DFT results

1. diamond cubic Si [Fd-3m], B on Si's site next to interstitial Co, charge 0, spin 1, about C3v symmetry, nucleus: Si with 4 Si at 2.36 to 2.41 Å and 1 Co at 2.44 Å, 2.44 Å from the atom with the most spin, mean of 3 alike: r2SCAN on HSE06 geometries net spin on the atom (in its Voronoi cell) 0.046 electrons
2. H interstitial in amorphous Ga-Zn-O (Ga:Zn = 1:2), averaged over samples, Fermi level at E<sub>C</sub>, chemical potential from ½H<sub>2</sub>: HSE06 (relaxed in HSE06) (remark: a learned potential made the glass; the activation energy is too high, to judge by measurements) lowest formation energy plus long-range migration barrier (charge +1) 0.73 eV
3. β-silicon carbide, complex formed by a N atom occupying a C lattice site and a B atom occupying a C lattice site, global-minimum configuration found for each charge state: DFT-r2SCAN (remark: not checked against measurements) transition level above valence band (+1/0) 0.06 eV, pressure coefficient of the transition level's height above the valence band (+1/0) 1 meV/GPa, pressure coefficient of the transition level's depth below the conduction band (+1/0) -4 meV/GPa
4. orthorhombic NiSi (nickel monosilicide) [Pnma, no. 62], freestanding 1.84-nm-thick (010)-oriented thin film, 11 monolayers, 300 K, transport along [001]: DFT-r2SCAN (remark: not checked against measurements) ballistic conductance per width 10.4 G₀/nm, ballistic conductance per cross-sectional area 0.440 ×10¹⁵ S/m², ratio to the bulk's ballistic conductance per area 0.876, ratio to the bulk's conductivity (at the same constant relaxation time) 0.606
5. Li2CuP [P63/mmc], r2SCAN structure: r2SCAN + Boltzmann transport with a constant mean free path (remark: this method missed its lab check; the bands' parts of the mean Hall coefficient nearly cancel, so unequal scattering could change even its sign; so anisotropic that a polycrystal's value can lie far from the mean) apparent carrier density from the size of the mean Hall coefficient at 295 K 1.40 ×10²² cm⁻³, Hall mobility at 295 K per nm of mean free path 0.946 cm²/(V s)
6. an isolated pair of neutral Zn and I atoms, lowest electronic state found, relative to the separate atoms: scalar-relativistic Hartree-Fock (remark: not checked against measurements) interaction energy (2.2 Å apart) -0.504 eV, interaction energy (2.4 Å apart) -1.091 eV
7. gas-phase reaction of Ru(CO)<sub>3</sub> with SiH<sub>2</sub>Cl<sub>2</sub> giving the oxidative-addition product RuH(SiHCl<sub>2</sub>)(CO)<sub>3</sub>: PBE0-D3(BJ)//ωB97X-D3(BJ) (remark: the same calculation in ωB97M-V missed its lab check on transition metals' reaction enthalpies) reaction enthalpy at 298 K -187.0 kJ/mol
8. the gas-phase abstraction BCl3 + SiCl3 → BCl2 + SiCl4: CCSD(T)//ωB97X-D3(BJ) (remark: the same calculation in ωB97M-V missed its lab check on activation energies) activation enthalpy at 298 K (from separated reactants, doublet path) 62.8 kJ/mol
9. Si_Ti in a-TiSi, unweighted average over sites: RPBE on r2SCAN geometries (remark: not checked against measurements; a learned potential made the glass; sites were chosen for an easy hop of the host's atom) barrier to hop into a neighbouring Ti vacancy 0.42 eV
10. W(CO)<sub>6</sub> adsorbed at the bare TiN(111) surface terminated by Ti atoms, molecularly adsorbed at 1.08 per nm²: vdW-DF2 (remark: the same calculation in r2SCAN+rVV10 missed its lab check) adsorption energy (negative if bound) -7.12 eV
11. Ga<sub>2</sub>O<sub>3</sub> in the amorphous state, O atom (bonded to 3 Ga at 1.84 to 1.97 Å), defect-free, melt-quenched sample 2: HSE06 on r2SCAN geometries (remark: such values missed their lab check; a learned potential made the glass; the sign means little, as η is near 1) quadrupole coupling C_Q of ¹⁷O 3.82 MHz
12. gaseous ZrH2F2, name: difluorodihydridozirconium: ωB97M-V without VV10//ωB97X-D3(BJ) (remark: not checked against measurements) mean static electronic polarizability 6.48 Å³
13. an isolated pair of neutral N and Cs atoms, lowest electronic state found, relative to the separate atoms: scalar-relativistic ωB97M-V (remark: not checked against measurements) interaction energy (0.5 Å apart) 788.0 eV, interaction energy (0.6 Å apart) 452.2 eV, interaction energy (0.7 Å apart) 276.4 eV, interaction energy (0.8 Å apart) 175.5 eV, interaction energy (0.9 Å apart) 111.6 eV, interaction energy (1 Å apart) 69.31 eV
14. gas-phase insertion Pt(CH3)2(cod) + SiF2 → Pt(SiF2CH3)(CH3)(cod), cod: 1,5-cyclooctadiene: ωB97M-V//ωB97X-D3(BJ) (remark: this method missed its lab check on activation energies) activation enthalpy at 298 K (from separated reactants, singlet path) -25.0 kJ/mol
15. slab model of the orthorhombic Pca21 Hf<sub>0.5</sub>Zr<sub>0.5</sub>O<sub>2</sub> (100) surface (free-standing, 6 cation layers), peroxide-forming O adatoms at a coverage of 1 per 26 Å² on each side, polar axis along [001], Hf and Zr on alternating planes: r2SCAN+rVV10 (remark: not checked against measurements) mean bond length of peroxide O bound to 2 cations (at the polarization's positive face) 2.20 Å, mean Bader charge of peroxide O bound to 2 cations (at the polarization's positive face) -0.68 e
16. amorphous In-Ga-Zn-O (In:Ga:Zn = 1:1:4), O atom (bonded to 2 In and 2 Zn; 3.34 Å from the defect) at an O vacancy (charge 0; the missing O was bonded to 2 In and 2 Zn; nearest metals In at 1.8 Å, In at 2.2 Å, Zn at 2.4 Å, Zn at 3.0 Å and Zn at 3.4 Å): DFT-r2SCAN (remark: such values missed their lab check; a learned potential made the glass; it may ionize in a larger cell) quadrupole coupling C_Q of ¹⁷O -2.04 MHz, field-gradient asymmetry η 0.67